Relaxed structures from a DFT study of these cases:
- a Ga vacancy with added H near the interface of amorphous HfO2 on amorphous InGaZnO4
- a Ga vacancy near the interface of amorphous HfO2 on amorphous InGaZnO4

They can include metastable forms and reference structures, such as a clean host or a free molecule. Learned potentials proposed many of the starting structures, and made any amorphous part.

A periodic cell (Ga19Hf40In20O160Zn20, charge +2, net moment 1 μB), relaxed in HSE06:
259
Lattice="11 0 0 0 11 0 0 0 26.3517" pbc="T T T"
O 8.027 1.206 0.009
O 6.133 8.533 0.14
In 1.732 9.421 0.329
O 4.353 5.911 0.442
O 5.245 0.216 0.509
Ga 0.792 4.423 0.704
O 3.474 8.425 0.71
O 10.298 5.653 0.756
In 9.657 2.145 1.004
Zn 5.22 2.163 1.075
O 0.158 8.015 1.138
O 7.716 9.944 1.488
O 7.17 5.468 1.603
Zn 6.914 7.493 1.618
O 1.79 5.471 1.947
In 9.687 9.528 1.934
In 4.901 9.693 1.875
O 0.715 10.362 1.893
In 1.867 1.126 1.965
O 0.685 2.901 1.953
Zn 7.288 0.706 2.124
O 3.611 2.252 2.245
Ga 8.985 5.565 2.153
In 3.612 6.71 2.258
O 8.705 7.486 2.339
O 6.602 2.496 2.436
Ga 0.637 6.865 2.52
O 9.199 3.744 2.627
O 9.238 0.964 2.748
O 5.335 7.835 2.808
O 3.215 10.568 2.78
Zn 2.923 3.904 2.864
Zn 6.198 4.312 2.908
O 1.981 7.934 3.099
O 4.489 4.992 3.444
O 5.847 10.924 3.445
O 10.42 5.99 3.6
Ga 1.695 9.732 3.578
Zn 4.233 1.044 3.758
In 0.033 3.9 3.8
Zn 8.14 2.528 3.957
O 10.192 9.28 3.969
O 1.172 0.66 4.102
O 1.931 4.104 4.524
In 10.131 0.365 4.619
O 7.528 5.968 4.617
In 8.993 7.592 4.56
In 5.707 7.192 4.796
Ga 6.744 10.395 4.946
O 3.608 6.889 4.953
O 7.175 8.655 5.016
O 6.71 3.241 5.141
O 10.097 2.704 5.186
O 8.099 0.658 5.31
O 2.237 9.57 5.354
O 3.686 1.775 5.452
In 3.545 4.877 5.541
Ga 7.114 4.79 5.998
In 2.003 0.588 6.111
Ga 2.941 8.097 6.135
Zn 5.364 2.145 6.202
O 5.837 0.056 6.429
O 5.473 5.585 6.365
O 10.932 10.672 6.433
O 9.714 7.467 6.535
O 4.655 8.45 6.85
Ga 10.544 3.075 6.947
Zn 0.171 8.75 6.854
Ga 7.638 0.967 7.149
O 1.67 7.497 7.291
O 0.927 1.919 7.495
O 2.977 4.57 7.514
O 10.82 4.805 7.488
O 8.114 4.871 7.543
Ga 4.71 10.132 7.618
Ga 9.47 6.114 7.715
O 6.417 2.222 7.838
O 9.124 2.167 7.765
Zn 5.398 6.917 7.813
O 2.954 10.639 7.84
Zn 1.461 5.705 7.954
O 8.354 10.534 8.042
In 10.303 0.349 8.318
O 7.049 7.27 8.748
O 0.313 9.502 8.787
Zn 2.069 2.004 9.011
In 7.874 3.383 9.109
Ga 3.712 4.524 9.221
O 5.665 10.405 9.158
In 7.431 9.193 9.289
O 4.425 6.237 9.38
O 3.893 2.72 9.526
O 9.922 6.712 9.464
Ga 2.124 9.727 9.454
Zn 5.558 1.413 9.553
O 3.677 8.793 9.949
O 2.167 5.418 10.124
Ga 10.637 8.369 10.111
O 10.084 0.912 10.231
O 2.075 0.355 10.296
O 6.347 4.406 10.266
O 7.287 1.823 10.394
In 6.214 6.461 10.563
Ga 2.992 7.126 10.58
O 1.336 2.768 10.681
O 1.369 8.195 10.706
O 9.056 9.169 10.748
O 9.177 3.952 10.837
Ga 9.467 5.733 10.997
O 6.255 8.614 11.116
Ga 4.792 9.865 11.094
O 4.908 0.717 11.341
Zn 0.584 0.996 11.406
In 8.556 0.577 11.488
In 3.256 1.873 11.534
Ga 1.4 4.364 11.589
Zn 6.701 3.221 11.769
O 7.969 6.482 11.832
O 0.05 5.832 12.01
O 4.259 6.534 12.071
O 3.161 3.866 12.292
In 7.822 8.547 12.573
O 4.008 9.445 12.73
In 9.587 3.196 12.835
O 7.473 10.567 12.913
O 10.368 0.868 12.963
O 7.832 2.146 13.01
O 2.228 0.991 13.133
O 0.581 3.49 13.117
Ga 4.287 4.98 13.114
O 6.043 4.267 13.361
Zn 4.696 7.882 13.48
O 9.666 8.329 13.553
Zn 7.296 5.839 13.829
O 9.099 4.994 13.908
Hf 10.67 6.671 13.867
Zn 2.878 10.311 13.928
Zn 10.212 10.189 14.021
O 6.632 7.67 14.137
O 1.687 5.61 14.345
Hf 1.097 2.005 14.415
O 1.181 7.924 14.385
Hf 7.127 0.826 14.522
O 1.023 9.321 14.575
O 4.373 5.069 14.949
O 5.313 1.766 15.203
O 10.273 2.694 15.282
O 8.699 10.884 15.341
O 4.301 7.683 15.367
Hf 5.826 3.682 15.528
O 6.003 10.387 15.514
O 0.429 0.465 15.636
O 1.923 5.659 15.611
O 7.77 2.53 15.746
O 2.298 2.782 15.699
O 10.325 6.082 15.779
O 3.011 10.667 15.837
Hf 9.23 4.32 15.931
O 7.226 5.16 15.953
Hf 5.993 8.477 16.147
Hf 9.668 1.15 16.497
Hf 3.86 6.147 16.613
Hf 1.236 9.863 16.73
Hf 4.654 0.411 16.759
O 7.781 7.991 16.904
O 4.649 4.027 17.19
O 10.849 8.299 17.167
O 0.317 4.197 17.308
Hf 0.651 6.429 17.298
O 2.442 7.737 17.251
Hf 2.238 3.339 17.549
O 5.441 6.92 17.533
O 4.937 9.567 17.728
O 8.902 4.751 17.826
O 10.497 10.678 17.771
Hf 7.328 6.029 17.988
O 6.02 1.267 18.108
O 3.594 1.836 18.123
O 2.429 5.356 18.164
Hf 9.13 8.887 18.17
O 9.497 2.062 18.262
O 2.329 10.334 18.338
O 8.092 10.558 18.659
O 1.242 2.232 18.882
Hf 3.469 8.591 18.928
Hf 5.362 3.078 19.087
Hf 10.364 3.788 19.138
O 6.373 4.801 19.116
O 10.918 6.104 19.172
O 8.411 7.228 19.221
Hf 9.903 0.514 19.66
O 1.62 8.084 19.745
Hf 2.71 0.859 19.75
Hf 6.66 0.447 19.939
O 3.843 6.845 20.039
O 10.023 9.21 20.001
O 7.043 2.457 20.205
Hf 1.766 6.079 20.269
O 4.734 1.361 20.412
O 8.981 4.692 20.363
O 3.55 9.922 20.486
O 0.779 0.177 20.584
O 10.069 2.3 20.667
O 4.374 3.9 20.686
O 0.825 4.245 20.658
Hf 9.461 6.573 20.881
O 8.412 0.304 21.055
Hf 0.709 9.225 21.165
O 6.222 10.001 21.422
O 2.479 2.035 21.457
Hf 7.754 3.703 21.665
Hf 4.599 5.738 21.692
O 0.28 7.088 21.69
Hf 0.622 2.518 21.882
O 8.188 7.826 21.852
O 6.571 5.325 22.043
O 2.551 5.967 22.106
Hf 4.311 2.426 22.341
Hf 4.355 9.45 22.337
Hf 8.104 9.768 22.381
O 2.249 8.825 22.535
O 8.945 5.523 22.708
O 5.159 7.527 22.664
O 10.241 9.554 22.653
O 4.232 0.371 22.898
O 6.357 2.574 22.856
O 8.972 2.907 23.114
O 4.22 4.348 23.211
Hf 7.275 6.794 23.436
O 0.659 0.968 23.455
Hf 1.604 7.122 23.465
O 0.575 3.577 23.559
O 8.63 0.146 23.99
O 7.24 8.848 24.03
O 3.337 2.211 24.337
Hf 9.756 4.507 24.306
Hf 7.577 2.003 24.43
Hf 10.525 10.528 24.435
O 0.138 6.155 24.52
O 4.124 9.387 24.516
O 6.221 0.472 24.62
O 3.038 6.515 24.666
O 5.872 6.062 24.802
O 0.722 8.748 24.926
Hf 4.219 0.379 24.97
Hf 1.27 2.148 25.019
O 8.562 6.481 25.052
Hf 3.938 4.51 25.206
O 8.12 3.787 25.296
Hf 4.615 7.573 25.461
Hf 10.177 7.368 25.804
O 9.343 9.316 25.837
Hf 7.358 10.132 25.778
O 5.406 3.35 25.928
O 10.678 3.357 25.898
O 10.915 0.841 25.962
O 2.21 3.836 26.006
O 2.447 0.463 26.147
Zn 6.766 4.862 26.161

A periodic cell (Ga19Hf40In20O160Zn20, charge +2, net moment 1 μB), relaxed in HSE06:
259
Lattice="11 0 0 0 11 0 0 0 26.3517" pbc="T T T"
O 7.993 1.18 0.041
O 6.116 8.491 0.126
In 1.759 9.387 0.298
O 4.38 5.842 0.416
O 5.263 0.154 0.48
Ga 0.824 4.394 0.706
O 3.491 8.374 0.659
O 10.329 5.622 0.752
Zn 5.252 2.103 1.041
In 9.656 2.128 0.998
O 0.207 7.981 1.131
O 7.716 9.896 1.502
Zn 6.944 7.469 1.591
O 7.185 5.436 1.656
In 4.915 9.638 1.844
In 1.894 1.093 1.945
In 9.709 9.504 1.91
O 0.748 10.325 1.879
O 0.718 2.871 1.952
O 1.821 5.433 1.953
Zn 7.303 0.661 2.137
O 3.643 2.221 2.215
Ga 9.013 5.544 2.152
In 3.65 6.672 2.195
O 8.741 7.463 2.318
O 6.61 2.453 2.429
Ga 0.682 6.84 2.519
O 9.231 3.717 2.624
O 9.263 0.932 2.732
O 5.361 7.795 2.788
O 3.248 10.533 2.764
Zn 2.959 3.864 2.864
Zn 6.225 4.257 2.958
O 2.033 7.899 3.095
O 4.513 4.965 3.449
O 5.87 10.878 3.444
O 10.455 5.97 3.595
Ga 1.732 9.697 3.561
Zn 4.276 1.017 3.724
In 0.077 3.883 3.784
Zn 8.185 2.499 3.937
O 10.23 9.263 3.951
O 1.221 0.638 4.082
O 1.969 4.071 4.529
In 10.18 0.349 4.593
O 7.59 5.967 4.617
In 9.041 7.582 4.551
In 5.757 7.172 4.764
Ga 6.788 10.38 4.939
O 3.666 6.883 4.965
O 7.222 8.641 5.014
O 6.758 3.255 5.101
O 10.155 2.68 5.174
O 8.145 0.657 5.288
O 3.747 1.752 5.424
O 2.237 9.538 5.357
In 3.587 4.872 5.524
Ga 7.175 4.788 5.991
In 2.058 0.585 6.083
Ga 3.004 8.091 6.138
Zn 5.424 2.142 6.169
O 5.909 0.06 6.432
O 5.533 5.573 6.355
O 10.982 10.681 6.412
O 9.788 7.473 6.529
O 4.719 8.464 6.838
Zn 0.258 8.755 6.809
Ga 10.626 3.065 6.922
Ga 7.706 0.978 7.127
O 1.739 7.49 7.302
O 1 1.911 7.492
O 3.027 4.56 7.497
O 10.892 4.793 7.468
O 8.197 4.874 7.52
Ga 4.774 10.139 7.608
Ga 9.557 6.112 7.701
O 6.494 2.248 7.801
O 9.205 2.167 7.758
Zn 5.473 6.925 7.778
O 3.027 10.664 7.814
Zn 1.521 5.701 7.955
O 8.427 10.549 8.023
In 10.382 0.345 8.3
O 7.137 7.273 8.707
O 0.402 9.501 8.753
Zn 2.135 2.018 9.014
In 7.994 3.405 9.086
O 5.756 10.435 9.146
Ga 3.764 4.538 9.198
In 7.54 9.186 9.248
O 4.517 6.233 9.349
Ga 2.204 9.74 9.424
Zn 5.636 1.497 9.515
O 3.962 2.743 9.516
O 10.047 6.667 9.465
O 3.774 8.795 9.841
O 2.248 5.418 10.121
Ga 10.754 8.344 10.067
O 10.183 0.857 10.229
O 6.473 4.416 10.21
O 2.169 0.366 10.282
O 7.381 1.859 10.358
In 6.325 6.449 10.519
Ga 3.092 7.13 10.522
O 1.421 2.79 10.705
O 1.483 8.208 10.674
O 9.165 9.117 10.695
O 9.294 3.944 10.893
Ga 4.908 9.936 10.922
Ga 9.626 5.721 11.036
O 6.359 8.616 11.086
O 5.026 0.793 11.309
Zn 0.669 1.025 11.405
In 8.624 0.658 11.471
In 3.34 1.9 11.535
Zn 6.786 3.269 11.745
Ga 1.497 4.371 11.656
O 8.088 6.466 11.817
O 4.351 6.51 12.021
O 0.203 5.869 12.071
O 3.246 3.884 12.321
In 7.996 8.525 12.486
O 4.124 9.514 12.532
In 9.671 3.207 12.905
O 7.713 10.545 12.94
O 10.379 0.972 12.955
O 7.854 2.174 13.022
O 2.26 0.983 13.095
Ga 4.388 4.987 13.142
O 0.692 3.46 13.194
Zn 4.961 7.982 13.166
O 6.142 4.354 13.29
O 9.807 8.373 13.574
Zn 7.454 5.855 13.793
O 1.482 8.555 13.778
Zn 3.024 10.299 13.771
O 9.366 5.082 13.92
Hf 10.85 6.7 13.965
Zn 9.935 10.306 14.034
O 6.733 7.713 14.059
Hf 1.087 1.895 14.434
Hf 7.076 0.842 14.507
O 1.804 6.022 14.664
O 4.371 4.952 15.016
O 4.23 7.902 14.988
O 0.934 8.475 14.956
O 5.302 1.768 15.216
O 0.239 0.204 15.409
O 10.31 2.701 15.377
O 5.886 10.357 15.402
O 8.546 10.854 15.45
Hf 6.002 3.677 15.541
O 2.857 10.569 15.647
O 7.792 2.438 15.722
O 7.374 5.212 15.72
O 2.183 2.506 15.911
O 10.315 6.24 15.881
Hf 9.317 4.449 16.012
O 1.772 5.436 15.984
Hf 5.993 8.424 16
Hf 3.561 6.5 16.109
Hf 9.57 1.17 16.506
Hf 4.537 0.26 16.665
Hf 1.183 9.911 16.779
O 7.636 7.878 16.939
O 5.23 6.785 17.16
O 2.324 7.891 17.184
O 10.736 8.395 17.304
O 5.668 4.027 17.411
O 10.995 4.295 17.421
Hf 0.587 6.559 17.47
O 4.855 9.408 17.545
Hf 1.893 3.425 17.614
O 10.534 10.824 17.784
O 8.546 4.652 17.855
Hf 6.952 5.916 18.043
O 5.638 1.037 18.18
Hf 8.932 8.793 18.243
O 2.482 10.631 18.158
O 9.268 2.036 18.283
O 3.46 2.472 18.458
O 2.208 5.385 18.467
O 8.001 10.525 18.666
O 0.969 2.22 18.856
Hf 3.454 8.688 18.984
Hf 5.247 3.217 19.245
Hf 10.026 3.764 19.194
O 10.663 6.158 19.243
O 8.146 7.178 19.249
Hf 9.803 0.504 19.648
O 5.922 5.259 19.619
O 1.613 8.002 19.699
Hf 2.642 1.019 19.774
Hf 6.519 0.47 19.974
O 9.938 9.133 19.999
O 6.95 2.521 20.18
O 4.32 7.513 20.29
O 8.718 4.726 20.373
Hf 1.482 5.935 20.364
O 3.371 10.088 20.447
O 4.657 1.443 20.51
O 0.68 0.168 20.561
O 9.86 2.282 20.708
O 0.523 4.218 20.734
O 4.189 3.948 20.812
Hf 9.293 6.589 20.894
O 8.302 0.288 21.05
Hf 0.649 9.197 21.137
O 6.126 10 21.418
O 2.33 2.1 21.486
Hf 4.747 5.829 21.5
O 0.185 7.071 21.712
Hf 7.698 3.663 21.776
Hf 0.443 2.434 21.941
O 8.087 7.84 21.896
O 2.633 6.089 21.961
O 6.564 5.297 22.211
Hf 4.272 9.381 22.268
Hf 4.208 2.479 22.391
Hf 8.03 9.789 22.414
O 2.178 8.814 22.492
O 10.179 9.572 22.628
O 8.941 5.49 22.733
O 4.131 0.317 22.87
O 6.292 2.55 22.878
O 5.14 7.5 22.915
O 8.927 2.871 23.198
O 4.205 4.394 23.23
Hf 1.62 7.094 23.442
O 0.605 0.94 23.462
Hf 7.266 6.78 23.527
O 0.535 3.545 23.57
O 8.592 0.141 24.025
O 7.249 8.841 24.086
O 3.31 2.192 24.335
Hf 9.743 4.505 24.357
Hf 10.478 10.499 24.446
Hf 7.487 2.018 24.517
O 0.155 6.13 24.509
O 4.055 9.356 24.474
O 6.191 0.427 24.594
O 3.004 6.473 24.679
Hf 4.193 0.328 24.917
O 5.918 5.995 24.873
O 0.716 8.723 24.896
Hf 1.255 2.124 25.029
O 8.595 6.454 25.09
Hf 3.969 4.464 25.192
Hf 4.629 7.537 25.346
O 8.137 3.774 25.383
O 5.476 3.229 25.839
Hf 10.217 7.349 25.81
Hf 7.328 10.111 25.798
O 10.69 3.329 25.914
O 9.351 9.291 25.868
O 10.896 0.812 25.967
O 2.219 3.796 25.995
O 2.44 0.441 26.13
Zn 6.744 4.814 26.238

A periodic cell (Ga19Hf40In20O160Zn20, charge +1), relaxed in HSE06:
259
Lattice="11 0 0 0 11 0 0 0 26.3517" pbc="T T T"
O 8.015 1.216 0.011
O 6.122 8.539 0.133
In 1.733 9.427 0.318
O 4.358 5.919 0.426
O 5.246 0.224 0.506
Ga 0.783 4.427 0.707
O 3.473 8.426 0.693
O 10.298 5.662 0.766
In 9.652 2.144 1.003
Zn 5.227 2.168 1.073
O 0.158 8.021 1.139
O 7.712 9.946 1.486
O 7.166 5.464 1.607
Zn 6.912 7.489 1.601
O 1.792 5.472 1.947
In 9.685 9.53 1.93
In 4.908 9.688 1.859
O 0.721 10.361 1.892
In 1.87 1.128 1.956
O 0.687 2.902 1.956
Zn 7.29 0.704 2.13
O 3.614 2.255 2.243
Ga 8.981 5.567 2.157
In 3.616 6.712 2.235
O 8.699 7.485 2.336
O 6.601 2.491 2.442
Ga 0.639 6.868 2.517
O 9.2 3.746 2.633
O 9.242 0.964 2.752
O 5.336 7.832 2.801
O 3.226 10.571 2.766
Zn 2.928 3.908 2.862
Zn 6.209 4.307 2.926
O 1.989 7.933 3.093
O 4.495 4.994 3.44
O 5.853 10.914 3.445
O 10.425 5.994 3.603
Ga 1.717 9.732 3.571
Zn 4.247 1.045 3.75
In 0.036 3.902 3.802
Zn 8.156 2.521 3.966
O 10.181 9.275 3.965
O 1.181 0.649 4.1
O 1.935 4.101 4.521
In 10.142 0.352 4.625
O 7.539 5.955 4.611
In 8.996 7.585 4.565
In 5.709 7.178 4.787
Ga 6.748 10.385 4.949
O 3.612 6.883 4.955
O 7.176 8.643 5.014
O 6.72 3.24 5.136
O 10.106 2.698 5.185
O 8.109 0.645 5.311
O 2.272 9.567 5.343
O 3.703 1.771 5.446
In 3.549 4.873 5.543
Ga 7.13 4.783 6.004
In 2.022 0.574 6.105
Ga 2.951 8.089 6.143
Zn 5.38 2.131 6.209
O 5.846 0.044 6.432
O 5.49 5.583 6.359
O 10.947 10.648 6.434
O 9.716 7.45 6.542
Ga 10.565 3.065 6.95
O 4.664 8.44 6.856
Zn 0.172 8.727 6.874
Ga 7.661 0.951 7.156
O 1.677 7.478 7.287
O 0.95 1.903 7.472
O 2.998 4.555 7.51
O 10.842 4.796 7.492
O 8.132 4.854 7.545
Ga 4.725 10.119 7.627
Ga 9.486 6.099 7.731
O 6.444 2.209 7.834
O 9.147 2.152 7.761
Zn 5.424 6.912 7.815
O 2.971 10.638 7.841
Zn 1.484 5.689 8.001
O 8.376 10.512 8.04
In 10.326 0.334 8.325
O 7.076 7.258 8.75
O 0.327 9.482 8.793
Zn 2.124 1.957 8.974
In 7.902 3.362 9.125
Ga 3.746 4.5 9.216
O 5.69 10.39 9.159
In 7.456 9.18 9.308
O 4.457 6.217 9.372
O 3.937 2.692 9.499
O 9.946 6.695 9.48
Ga 2.138 9.703 9.473
Zn 5.587 1.398 9.559
O 3.704 8.776 9.937
O 2.19 5.408 10.092
Ga 10.658 8.354 10.129
O 10.092 0.922 10.224
O 2.079 0.334 10.29
O 6.351 4.381 10.259
O 7.314 1.796 10.4
O 1.388 2.757 10.604
In 6.24 6.441 10.569
Ga 3.023 7.107 10.576
O 1.397 8.177 10.703
O 9.177 3.945 10.836
O 9.082 9.16 10.754
Ga 9.496 5.718 11.025
O 6.288 8.598 11.13
Ga 4.822 9.848 11.097
O 4.923 0.703 11.337
Zn 0.589 1.026 11.406
In 8.588 0.547 11.514
In 3.262 1.847 11.521
Ga 1.404 4.327 11.565
Zn 6.691 3.197 11.77
O 7.984 6.46 11.837
O 0.096 5.77 12.007
O 4.274 6.524 12.049
O 3.168 3.85 12.26
In 7.882 8.519 12.606
O 4.013 9.429 12.715
O 10.353 0.766 12.947
In 9.556 3.194 12.862
O 7.476 10.539 12.924
O 7.821 2.127 13.013
O 0.559 3.322 12.978
O 2.234 0.954 13.113
Ga 4.269 4.974 13.1
O 6.04 4.263 13.351
Zn 4.738 7.877 13.456
O 9.748 8.258 13.529
O 9.138 4.977 13.929
Zn 7.336 5.831 13.854
Hf 10.822 6.583 13.918
Zn 2.878 10.275 13.93
Zn 10.246 10.108 14.01
O 6.646 7.66 14.147
Hf 1.099 1.974 14.396
O 1.531 5.432 14.443
O 1.276 7.902 14.446
Hf 7.133 0.815 14.536
O 1.06 9.301 14.609
O 4.385 5.115 14.918
O 5.318 1.79 15.209
O 10.286 2.694 15.25
O 4.288 7.744 15.336
O 8.694 10.856 15.354
Hf 5.811 3.713 15.52
O 5.978 10.408 15.521
O 0.416 0.452 15.626
O 2.318 2.71 15.678
O 7.801 2.491 15.758
O 1.916 5.546 15.799
O 10.266 6.133 15.832
O 3.013 10.675 15.835
O 7.239 5.149 15.946
Hf 9.28 4.327 15.969
Hf 5.977 8.5 16.161
Hf 9.655 1.159 16.473
Hf 3.783 6.213 16.533
Hf 1.236 9.871 16.738
Hf 4.629 0.45 16.75
O 7.767 8.007 16.901
O 4.61 4.063 17.162
O 10.845 8.325 17.178
O 0.241 4.187 17.295
Hf 0.658 6.454 17.282
O 2.442 7.822 17.266
Hf 2.217 3.42 17.472
O 5.412 6.939 17.505
O 4.938 9.605 17.747
O 10.476 10.692 17.776
O 8.849 4.729 17.856
Hf 7.296 6.042 17.97
O 5.997 1.3 18.112
O 3.574 1.905 18.107
O 2.391 5.401 18.25
Hf 9.118 8.898 18.16
O 9.491 2.062 18.256
O 2.33 10.388 18.34
O 8.063 10.563 18.669
O 1.251 2.329 18.878
Hf 3.471 8.624 18.934
Hf 5.321 3.108 19.072
Hf 10.344 3.799 19.142
O 6.333 4.829 19.112
O 10.897 6.107 19.175
O 8.394 7.235 19.209
Hf 9.867 0.524 19.651
Hf 2.673 0.925 19.722
O 1.609 8.097 19.746
Hf 6.626 0.468 19.93
O 10.004 9.218 20.005
O 3.862 6.908 20.073
O 7.007 2.48 20.206
Hf 1.745 6.086 20.252
O 4.697 1.39 20.403
O 8.961 4.708 20.381
O 3.506 9.956 20.501
O 0.752 0.207 20.563
O 10.043 2.308 20.662
O 4.356 3.928 20.696
O 0.774 4.274 20.706
Hf 9.449 6.592 20.866
O 8.375 0.326 21.056
Hf 0.706 9.25 21.148
O 6.194 10.011 21.418
O 2.449 2.061 21.468
Hf 7.724 3.719 21.656
Hf 4.584 5.77 21.692
O 0.257 7.118 21.695
O 8.167 7.843 21.845
Hf 0.59 2.542 21.879
O 6.556 5.352 22.042
O 2.537 5.983 22.099
Hf 4.286 2.452 22.331
Hf 4.328 9.476 22.33
Hf 8.089 9.784 22.37
O 2.225 8.844 22.546
O 10.225 9.58 22.646
O 8.932 5.552 22.722
O 5.129 7.548 22.724
O 4.218 0.394 22.898
O 6.335 2.592 22.864
O 8.953 2.924 23.106
O 4.203 4.368 23.213
Hf 7.274 6.809 23.439
Hf 1.584 7.132 23.448
O 0.645 0.978 23.46
O 0.553 3.586 23.573
O 8.618 0.161 23.993
O 7.241 8.864 24.032
O 3.321 2.23 24.34
Hf 9.742 4.519 24.302
Hf 7.564 2.018 24.425
Hf 10.513 10.537 24.429
O 0.125 6.165 24.523
O 4.103 9.415 24.52
O 6.213 0.483 24.616
O 3.017 6.526 24.669
O 5.874 6.064 24.8
O 0.707 8.759 24.926
Hf 4.212 0.402 24.967
Hf 1.255 2.16 25.018
O 8.549 6.497 25.07
Hf 3.926 4.517 25.204
O 8.111 3.796 25.297
Hf 4.61 7.585 25.416
Hf 10.171 7.377 25.808
O 9.336 9.327 25.843
Hf 7.35 10.144 25.775
O 5.397 3.351 25.923
O 10.664 3.366 25.906
O 10.907 0.849 25.967
O 2.199 3.846 26.009
O 2.442 0.475 26.151
Zn 6.752 4.868 26.162
